[GFN1-xTB (tight binding)] zinc-blende Si₀.₅Ge₀.₅ in F4̄3m, No. 216: energy relative to the P4322 order = 19.02 meV/atom